Computed values

binary-encounter-Bethe (BEB) theory on G0W0 levels//ωB97X-D3(BJ) predicts that gaseous HNMe2 (name: dimethylamine) (remark: not checked against measurements) has an electron-impact ionization rate constant (Maxwellian EEDF, Te = 2 eV) of 2.1e-16 m³/s, an electron-impact ionization rate constant (Maxwellian EEDF, Te = 3 eV) of 1.6e-15 m³/s, an electron-impact ionization rate constant (Maxwellian EEDF, Te = 5 eV) of 1.1e-14 m³/s and an electron-impact ionization rate constant (Maxwellian EEDF, Te = 10 eV) of 5.8e-14 m³/s.
binary-encounter-Bethe (BEB) theory on G0W0 levels//ωB97X-D3(BJ) gives gaseous IrH(CO) (name: carbonylhydridoiridium) (remark: not checked against measurements) an electron-impact ionization rate constant (Maxwellian EEDF, Te = 2 eV) of 7.8e-16 m³/s, an electron-impact ionization rate constant (Maxwellian EEDF, Te = 3 eV) of 4.6e-15 m³/s, an electron-impact ionization rate constant (Maxwellian EEDF, Te = 5 eV) of 2.2e-14 m³/s and an electron-impact ionization rate constant (Maxwellian EEDF, Te = 10 eV) of 9.4e-14 m³/s.
binary-encounter-Bethe (BEB) theory on G0W0 levels//ωB97X-D3(BJ) gives gaseous OsH (name: osmium monohydride) (remark: not checked against measurements) an electron-impact ionization rate constant (Maxwellian EEDF, Te = 2 eV) of 8.1e-16 m³/s, an electron-impact ionization rate constant (Maxwellian EEDF, Te = 3 eV) of 4.5e-15 m³/s, an electron-impact ionization rate constant (Maxwellian EEDF, Te = 5 eV) of 2.1e-14 m³/s and an electron-impact ionization rate constant (Maxwellian EEDF, Te = 10 eV) of 7.8e-14 m³/s.
binary-encounter-Bethe (BEB) theory on G0W0 levels//ωB97X-D3(BJ) gives gaseous Ti(SH)2 (name: bis(sulfanyl)titanium) (remark: not checked against measurements) an electron-impact ionization rate constant (Maxwellian EEDF, Te = 2 eV) of 7.6e-16 m³/s, an electron-impact ionization rate constant (Maxwellian EEDF, Te = 3 eV) of 5.1e-15 m³/s, an electron-impact ionization rate constant (Maxwellian EEDF, Te = 5 eV) of 2.7e-14 m³/s and an electron-impact ionization rate constant (Maxwellian EEDF, Te = 10 eV) of 1.2e-13 m³/s.
binary-encounter-Bethe (BEB) theory on Hartree-Fock orbitals with an ωB97M-V threshold predicts that gaseous Nb(tBu)F4 (name: (tert-butyl)tetrafluoroniobium) (remark: not checked against measurements) has an electron-impact ionization rate constant (Maxwellian EEDF, Te = 2 eV) of 1.4e-16 m³/s, an electron-impact ionization rate constant (Maxwellian EEDF, Te = 3 eV) of 1.4e-15 m³/s, an electron-impact ionization rate constant (Maxwellian EEDF, Te = 5 eV) of 1.2e-14 m³/s and an electron-impact ionization rate constant (Maxwellian EEDF, Te = 10 eV) of 8.2e-14 m³/s.
binary-encounter-Bethe (BEB) theory on Hartree-Fock orbitals with an ωB97M-V threshold gives gaseous CoH2F (name: fluorodihydridocobalt) (remark: not checked against measurements; its ionization threshold is unsure; a ground state's spin is unsure; a species has a lower, rearranged form) an electron-impact ionization rate constant (Maxwellian EEDF, Te = 2 eV) of 5.5e-17 m³/s and an electron-impact ionization rate constant (Maxwellian EEDF, Te = 3 eV) of 5.7e-16 m³/s.
binary-encounter-Bethe (BEB) theory on G0W0 levels//ωB97X-D3(BJ) gives gaseous SeCl(OMe) (name: chloro(methoxo)selenium) (remark: not checked against measurements) an electron-impact ionization rate constant (Maxwellian EEDF, Te = 2 eV) of 3.8e-16 m³/s, an electron-impact ionization rate constant (Maxwellian EEDF, Te = 3 eV) of 2.8e-15 m³/s, an electron-impact ionization rate constant (Maxwellian EEDF, Te = 5 eV) of 1.8e-14 m³/s and an electron-impact ionization rate constant (Maxwellian EEDF, Te = 10 eV) of 8.8e-14 m³/s.
binary-encounter-Bethe (BEB) theory on G0W0 levels//ωB97X-D3(BJ) gives gaseous PtCl2(CO)2 (name: dicarbonyldichloroplatinum) (remark: not checked against measurements) an electron-impact ionization rate constant (Maxwellian EEDF, Te = 2 eV) of 4.4e-16 m³/s, an electron-impact ionization rate constant (Maxwellian EEDF, Te = 3 eV) of 3.7e-15 m³/s, an electron-impact ionization rate constant (Maxwellian EEDF, Te = 5 eV) of 2.4e-14 m³/s and an electron-impact ionization rate constant (Maxwellian EEDF, Te = 10 eV) of 1.3e-13 m³/s.
binary-encounter-Bethe (BEB) theory on G0W0 levels//ωB97X-D3(BJ) gives gaseous NiCl2(NMe3) (name: dichloro(trimethylamine)nickel) (remark: not checked against measurements) an electron-impact ionization rate constant (Maxwellian EEDF, Te = 2 eV) of 4.1e-16 m³/s, an electron-impact ionization rate constant (Maxwellian EEDF, Te = 3 eV) of 3.6e-15 m³/s, an electron-impact ionization rate constant (Maxwellian EEDF, Te = 5 eV) of 2.5e-14 m³/s and an electron-impact ionization rate constant (Maxwellian EEDF, Te = 10 eV) of 1.3e-13 m³/s.
binary-encounter-Bethe (BEB) theory on Hartree-Fock orbitals with an ωB97M-V threshold predicts that gaseous ZnH(OH) (name: hydrido(hydroxo)zinc) (remark: not checked against measurements) has an electron-impact ionization rate constant (Maxwellian EEDF, Te = 2 eV) of 8.5e-17 m³/s.
binary-encounter-Bethe (BEB) theory on G0W0 levels//ωB97X-D3(BJ) gives gaseous ZnH(tBu) (name: (tert-butyl)hydridozinc) (remark: not checked against measurements) an electron-impact ionization rate constant (Maxwellian EEDF, Te = 2 eV) of 4.2e-16 m³/s, an electron-impact ionization rate constant (Maxwellian EEDF, Te = 3 eV) of 3.2e-15 m³/s, an electron-impact ionization rate constant (Maxwellian EEDF, Te = 5 eV) of 2.1e-14 m³/s and an electron-impact ionization rate constant (Maxwellian EEDF, Te = 10 eV) of 1.1e-13 m³/s.
binary-encounter-Bethe (BEB) theory on G0W0 levels//ωB97X-D3(BJ) gives gaseous IrCp(NMe3) (name: (cyclopentadienyl)(trimethylamine)iridium) (remark: not checked against measurements) an electron-impact ionization rate constant (Maxwellian EEDF, Te = 2 eV) of 4.8e-15 m³/s, an electron-impact ionization rate constant (Maxwellian EEDF, Te = 3 eV) of 2e-14 m³/s, an electron-impact ionization rate constant (Maxwellian EEDF, Te = 5 eV) of 8.2e-14 m³/s and an electron-impact ionization rate constant (Maxwellian EEDF, Te = 10 eV) of 3.1e-13 m³/s.